First-principles data

Task: estimate the HSE06 on r2SCAN geometries result for an In atom (bonded to 5 O; to 4 O without the defect; 3.27 Å from the defect) at an O vacancy (charge 0; the missing O was bonded to 3 In and 1 Zn; nearest metals In at 1.5 Å, In at 2.0 Å, Zn at 2.8 Å, In at 2.8 Å and In at 3.3 Å) in InGaZnO4 in a low-density amorphous state at 5.24 g/cm³ (remark: such values missed their lab check, which had only other elements; a learned potential made the glass).
Answer: ¹¹⁵In NMR quadrupolar coupling parameter C_Q 223 MHz

Q: What does LAK on r2SCAN geometries give for an In atom (neighbours O at 2.06, 2.08, 2.12, 2.12 and 2.62 Å; nearest metal Zn at 3.00 Å; 2.59 Å from the defect) at an O vacancy (charge +2; the missing O was bonded to 2 In and 1 Zn; nearest metals In at 2.6 Å, In at 2.6 Å, Zn at 2.9 Å, Ga at 3.1 Å and In at 3.5 Å) in amorphous InGaZnO_x (In/Ga/Zn molar ratio 3/1/1) (remark: such values missed their lab check, which had only other elements; a learned potential made the glass; includes a lasting rearrangement of the glass)?
A: The ¹¹⁵In NMR quadrupolar coupling parameter C_Q is 420 MHz and the quadrupolar asymmetry is 0.27.

Task: estimate the LAK on r2SCAN geometries result for an In atom (bonded to 6 O; 2.79 Å from the defect) at interstitial H (charge +1; as a hydroxyl; nearest metals Zn at 2.5 Å, In at 2.6 Å, Ga at 2.7 Å, In at 2.8 Å and Zn at 2.9 Å) in amorphous InGaZnO_x (In/Ga/Zn molar ratio 1/1/4) (remark: such values missed their lab check, which had only other elements; a learned potential made the glass; the sign means little, as η is near 1).
Answer: ¹¹⁵In NMR quadrupolar coupling parameter C_Q 158 MHz

Q: What does r²SCAN give for an In atom (bonded to 5 O; 2.60 Å from the defect) at an O vacancy holding two H (charge +2; as one H on metal and a hydroxyl; the missing O was bonded to 3 In and 1 Zn; nearest metals Zn at 1.9 Å, In at 2.1 Å, In at 2.2 Å, In at 2.4 Å and In at 3.6 Å) in amorphous InGaZnO_x (In/Ga/Zn molar ratio 4/1/1) (remark: such values missed their lab check, which had only other elements; a learned potential made the glass)?
A: The ¹¹⁵In NMR quadrupolar coupling parameter C_Q is -206 MHz and the quadrupolar asymmetry is 0.86.

Q: What does LAK on r2SCAN geometries give for an In atom (bonded to 6 O at 2.09 to 2.33 Å) in amorphous InGaZnO_x (In/Ga/Zn molar ratio 4/2/3) (defect-free, quenched sample 3) (remark: such values missed their lab check, which had only other elements; a learned potential made the glass)?
A: The ¹¹⁵In NMR quadrupolar coupling parameter C_Q is 211 MHz.

Q: What does HSE06 on r2SCAN geometries give for an In atom (bonded to 5 O at 2.05 to 2.20 Å) in amorphous In-Ga oxide (In:Ga = 3:1) (defect-free, quenched sample 3) (remark: such values missed their lab check, which had only other elements; a learned potential made the glass)?
A: The ¹¹⁵In NMR quadrupolar coupling parameter C_Q is -269 MHz.

Task: estimate the HSE06 on r2SCAN geometries result for an In atom (bonded to 6 O at 2.16 to 2.38 Å) in amorphous In-Zn oxide (In:Zn = 1:1) (defect-free, quenched sample 3) (remark: such values missed their lab check, which had only other elements; a learned potential made the glass).
Answer: ¹¹⁵In NMR quadrupolar coupling parameter C_Q -155 MHz

Q: What does HSE06 on r2SCAN geometries give for an In atom (bonded to 6 O; 2.59 Å from the defect) at interstitial H (charge -1; as a hydroxyl; nearest metals In at 2.6 Å, In at 2.6 Å, In at 2.7 Å, Ga at 2.8 Å and In at 2.8 Å) in amorphous In-Ga-Zn oxide (In:Ga:Zn = 2:2:1) (remark: such values missed their lab check, which had only other elements; a learned potential made the glass; it may ionize in a larger cell; metals trap two of the electrons, and in HSE06 such forms are almost never as stable as charge +1)?
A: The ¹¹⁵In NMR quadrupolar coupling parameter C_Q is -109 MHz.

Task: estimate the r²SCAN result for an In atom (bonded to 5 O at 2.11 to 2.17 Å) in amorphous In-Ga-Zn oxide (In:Ga:Zn = 5:1:3) (defect-free, quenched sample 1) (remark: such values missed their lab check, which had only other elements; a learned potential made the glass).
Answer: ¹¹⁵In NMR quadrupolar coupling parameter C_Q 139 MHz and quadrupolar asymmetry 0.83

Task: estimate the r2SCAN with semicore states result for an In atom (bonded to 5 O at 2.04 to 2.24 Å) in amorphous In-Ga-Zn oxide (In:Ga:Zn = 3:1:2) (defect-free, quenched sample 4) (remark: such values missed their lab check, which had only other elements; a learned potential made the glass).
Answer: ¹¹⁵In NMR quadrupolar coupling parameter C_Q 362 MHz

Task: estimate the HSE06 on r2SCAN geometries result for an In atom (bonded to 5 O; 3.02 Å from the defect) at interstitial H (charge -1; as H on metal; nearest metals In at 1.8 Å, In at 2.0 Å, Ga at 2.8 Å, In at 3.0 Å and In at 3.6 Å) in non-crystalline In-Ga oxide of metal composition In:Ga = 1:2 (remark: such values missed their lab check, which had only other elements; a learned potential made the glass; usually not the lowest form at this charge; includes a lasting rearrangement of the glass).
Answer: ¹¹⁵In NMR quadrupolar coupling parameter C_Q 168 MHz

Q: What does LAK on r2SCAN geometries give for an In atom (bonded to 5 O and 1 H; to 5 O without the defect; 1.84 Å from the defect) at an O vacancy holding one H (charge +1; as H on metal; the missing O was bonded to 1 In and 2 Ga; nearest metals Ga at 1.8 Å, In at 1.9 Å, Ga at 2.2 Å, Ga at 3.6 Å and Ga at 3.7 Å) in amorphous InGaZnO_x (In/Ga/Zn molar ratio 1/2/1) (remark: such values missed their lab check, which had only other elements; a learned potential made the glass; includes a lasting rearrangement of the glass)?
A: The ¹¹⁵In NMR quadrupolar coupling parameter C_Q is -207 MHz.

Q: What does r²SCAN give for an In atom (bonded to 6 O; 3.12 Å from the defect) at interstitial H (charge -1; as a hydroxyl; nearest metals In at 2.8 Å, In at 2.8 Å, In at 2.9 Å, In at 3.0 Å and In at 3.1 Å) in amorphous In-Ga-Zn oxide (In:Ga:Zn = 2:1:1) (remark: such values missed their lab check, which had only other elements; a learned potential made the glass; it may ionize in a larger cell; metals trap two of the electrons, and in HSE06 such forms are almost never as stable as charge +1; includes a lasting rearrangement of the glass)?
A: The ¹¹⁵In NMR quadrupolar coupling parameter C_Q is 345 MHz and the quadrupolar asymmetry is 0.74.

Q: What does LAK on r2SCAN geometries give for an In atom (bonded to 5 O; 2.44 Å from the defect) at interstitial H (charge +1; as a hydroxyl; nearest metals In at 2.4 Å, In at 2.5 Å, In at 2.6 Å, In at 2.8 Å and In at 3.3 Å) in amorphous In-Zn oxide (In:Zn = 5:1) (remark: such values missed their lab check, which had only other elements; a learned potential made the glass)?
A: The ¹¹⁵In NMR quadrupolar coupling parameter C_Q is 168 MHz.

Q: What does LAK on r2SCAN geometries give for an In atom (bonded to 5 O; 3.90 Å from the defect) at an O vacancy (charge +2; the missing O was bonded to 2 In and 2 Zn; nearest metals In at 2.0 Å, Zn at 2.4 Å, In at 2.5 Å, Zn at 3.2 Å and Zn at 3.3 Å) in amorphous In-Ga-Zn oxide (In:Ga:Zn = 1:1:2) (remark: such values missed their lab check, which had only other elements; a learned potential made the glass; includes a lasting rearrangement of the glass)?
A: The ¹¹⁵In NMR quadrupolar coupling parameter C_Q is -331 MHz.

Q: What does r²SCAN give for an In atom (bonded to 5 O; to 6 O without the defect; 3.95 Å from the defect) at an O vacancy holding one H (charge +1; as H on metal; the missing O was bonded to 1 In and 2 Ga; nearest metals Zn at 2.0 Å, In at 2.3 Å, Ga at 2.7 Å, Ga at 3.1 Å and Ga at 3.4 Å) in amorphous InGaZnO_x (In/Ga/Zn molar ratio 1/4/1) (remark: such values missed their lab check, which had only other elements; a learned potential made the glass; includes a lasting rearrangement of the glass)?
A: The ¹¹⁵In NMR quadrupolar coupling parameter C_Q is -335 MHz and the quadrupolar asymmetry is 0.52.

Task: estimate the r2SCAN with semicore states result for an In atom (bonded to 6 O at 2.08 to 2.34 Å) in amorphous In-Ga-Zn oxide (In:Ga:Zn = 10:1:1) (defect-free, quenched sample 3) (remark: such values missed their lab check, which had only other elements; a learned potential made the glass).
Answer: ¹¹⁵In NMR quadrupolar coupling parameter C_Q 323 MHz

Task: estimate the HSE06 on r2SCAN geometries result for an In atom (bonded to 5 O; 3.65 Å from the defect) at an O vacancy holding one H (charge -1; as H on metal; the missing O was bonded to 3 In and 1 Zn; nearest metals Zn at 1.8 Å, In at 1.8 Å, In at 2.2 Å, Zn at 2.9 Å and In at 3.2 Å) in non-crystalline In-Zn oxide of metal composition In:Zn = 2:1 (remark: such values missed their lab check, which had only other elements; a learned potential made the glass; it may ionize in a larger cell; metals trap two of the electrons, and in HSE06 such forms are almost never as stable as charge +1).
Answer: ¹¹⁵In NMR quadrupolar coupling parameter C_Q 214 MHz

Task: estimate the r²SCAN result for an In atom (bonded to 5 O; to 6 O without the defect; 2.19 Å from the defect) at an O vacancy (charge 0; the missing O was bonded to 2 In and 3 Zn; nearest metals Zn at 2.0 Å, In at 2.0 Å, Zn at 2.1 Å, In at 2.2 Å and Zn at 2.5 Å) in non-crystalline In-Zn oxide of metal composition In:Zn = 1:2 (remark: such values missed their lab check, which had only other elements; a learned potential made the glass; it may ionize in a larger cell; the sign means little, as η is near 1).
Answer: ¹¹⁵In NMR quadrupolar coupling parameter C_Q 221 MHz and quadrupolar asymmetry 0.94

Q: What does r²SCAN give for an In atom (neighbours O at 2.03, 2.13, 2.22 and 2.24 Å; H at 1.85 Å; nearest metal Ga at 2.85 Å; 1.85 Å from the defect) at an O vacancy holding one H (charge -1; as H on metal; the missing O was bonded to 1 In, 1 Ga and 2 Zn; nearest metals Zn at 2.0 Å, In at 2.1 Å, Zn at 2.3 Å, Ga at 2.4 Å and Zn at 2.9 Å) in amorphous In-Ga-Zn oxide (In:Ga:Zn = 5:1:6) (remark: such values missed their lab check, which had only other elements; a learned potential made the glass; it may ionize in a larger cell; metals trap two of the electrons, and in HSE06 such forms are almost never as stable as charge +1)?
A: The ¹¹⁵In NMR quadrupolar coupling parameter C_Q is 126 MHz and the quadrupolar asymmetry is 0.53.

Q: What does r²SCAN give for an In atom (bonded to 5 O; to 6 O without the defect; 2.59 Å from the defect) at an O vacancy (charge +2; the missing O was bonded to 1 In, 2 Ga and 1 Zn; nearest metals Zn at 2.3 Å, In at 2.6 Å, Ga at 2.8 Å, Ga at 2.9 Å and Ga at 3.1 Å) in amorphous InGaZnO_x (In/Ga/Zn molar ratio 1/3/6) (remark: such values missed their lab check, which had only other elements; a learned potential made the glass)?
A: The ¹¹⁵In NMR quadrupolar coupling parameter C_Q is 362 MHz and the quadrupolar asymmetry is 0.81.

Q: What does HSE06 on r2SCAN geometries give for an In atom (bonded to 5 O; 2.17 Å from the defect) at an O vacancy (charge +2; the missing O was bonded to 4 In; nearest metals In at 2.1 Å, In at 2.2 Å, In at 2.3 Å, In at 2.7 Å and In at 3.5 Å) in glassy In2O3 (remark: such values missed their lab check, which had only other elements; a learned potential made the glass; the structure isn't a minimum in HSE06; includes a lasting rearrangement of the glass)?
A: The ¹¹⁵In NMR quadrupolar coupling parameter C_Q is -160 MHz.

Task: estimate the HSE06 on r2SCAN geometries result for an In atom (with a share of the trapped electrons; neighbours O at 2.23, 2.43, 2.44 and 2.44 Å; nearest metal Ga at 3.04 Å; 2.01 Å from the defect) at an O vacancy holding one H (charge -1; as H on metal; the missing O was bonded to 1 In and 2 Ga; nearest metals Ga at 1.9 Å, In at 2.0 Å, Ga at 2.4 Å, Ga at 3.4 Å and Ga at 3.6 Å) in non-crystalline In-Ga oxide of metal composition In:Ga = 1:5 (remark: such values missed their lab check, which had only other elements; a learned potential made the glass; metals trap two of the electrons, and in HSE06 such forms are almost never as stable as charge +1).
Answer: ¹¹⁵In NMR quadrupolar coupling parameter C_Q -314 MHz and quadrupolar asymmetry 0.46

Q: What does LAK on r2SCAN geometries give for an In atom (bonded to 5 O at 2.08 to 2.16 Å) in amorphous In-Ga-Zn oxide (In:Ga:Zn = 1:3:2) (defect-free, quenched sample 7) (remark: such values missed their lab check, which had only other elements; a learned potential made the glass)?
A: The ¹¹⁵In NMR quadrupolar coupling parameter C_Q is 256 MHz.